Q: What does DFT-PBEsol give for substitutional Ga on the Sn site in Cu<sub>2</sub>CdSnS<sub>2</sub>Se<sub>2</sub> [Fmm2, no. 42] (1 in 4)?
A: The calculated maximum bandgap in the neighbourhood of the Fermi energy is 0.290 eV and the calculated energy of the lowest unoccupied state relative to the highest occupied state is 0.000 eV.

Q: What does DD-r2SCANH give for neutral Rb on the K site in RbKCa<sub>2</sub>Sb<sub>2</sub> [P4mm, no. 99] (24-atom cell)?
A: The calculated maximum bandgap in the neighbourhood of the Fermi energy is 2.641 eV and the calculated energy of the lowest unoccupied state relative to the highest occupied state is 2.641 eV.

Q: What does SOGGA give for a 2D form of InGa<sub>5</sub>TeSe<sub>5</sub>?
A: The calculated maximum bandgap in the neighbourhood of the Fermi energy is 1.569 eV and the calculated energy of the lowest unoccupied state relative to the highest occupied state is 1.569 eV.

Task: estimate the DFT-HSE06 result for substitutional O on the N site (site 3 of 7) in Y<sub>2</sub>Sc<sub>3</sub>In<sub>2</sub>N<sub>7</sub> [R3m, no. 160] (1 in 21).
Answer: calculated maximum bandgap in the neighbourhood of the Fermi energy 1.578 eV and calculated energy of the lowest unoccupied state relative to the highest occupied state 0.000 eV

Q: What does HSE12s give for neutral Ga on the In site in In<sub>2</sub>Ga<sub>4</sub>AlSb<sub>7</sub> [Imm2, no. 44] (28-atom cell)?
A: The calculated maximum bandgap in the neighbourhood of the Fermi energy is 0.664 eV and the calculated energy of the lowest unoccupied state relative to the highest occupied state is 0.664 eV.

Q: What does DFT-PBEsol give for Sn substituting for In (site 1 of 4) in In4Al3P6As [R3m] (1 in 12)?
A: The calculated maximum bandgap in the neighbourhood of the Fermi energy is 0.771 eV and the calculated energy of the lowest unoccupied state relative to the highest occupied state is 0.000 eV.

Task: estimate the DFT (LDA) result for substitutional As on the O site in MgCdZn<sub>2</sub>O<sub>4</sub> [I-4, no. 82] (1 in 16) (remark: doubtful).
Answer: calculated maximum bandgap in the neighbourhood of the Fermi energy 0.262 eV

Q: What does DFT-HSE06 give for a 2D form of Ag<sub>2</sub>RuBr<sub>6</sub>?
A: The calculated maximum bandgap in the neighbourhood of the Fermi energy is 1.260 eV and the largest on-site spin moment is 1.428 Bohr magnetons.

Q: What does DFT-PBEsol give for the neutral O vacancy (site 2 of 3) in NiSe<sub>2</sub>O<sub>5</sub> [C2/c, no. 15] (32-atom cell) (remark: doubtful: the cell isn't fully relaxed)?
A: The calculated maximum bandgap in the neighbourhood of the Fermi energy is 0.285 eV and the calculated energy of the lowest unoccupied state relative to the highest occupied state is 0.217 eV.

Task: estimate the DSH result for MgCd<sub>6</sub>ZnSe<sub>8</sub> [P-42m, no. 111].
Answer: calculated maximum bandgap in the neighbourhood of the Fermi energy 2.300 eV and calculated energy of the lowest unoccupied state relative to the highest occupied state 2.300 eV

Q: What does DD-r2SCANH give for CsRhSe<sub>2</sub> [R3m, no. 160]?
A: The calculated maximum bandgap in the neighbourhood of the Fermi energy is 1.657 eV and the calculated energy of the lowest unoccupied state relative to the highest occupied state is 1.657 eV.

Task: estimate the DFT-HSE06 result for substitutional Cu on the Sn site in Tl<sub>2</sub>CdSnCl<sub>6</sub> [R3, no. 146] (1 in 4) (remark: doubtful: a missing or small moment may come from starting with too little spin, or none).
Answer: calculated maximum bandgap in the neighbourhood of the Fermi energy 2.778 eV and calculated energy of the lowest unoccupied state relative to the highest occupied state 0.000 eV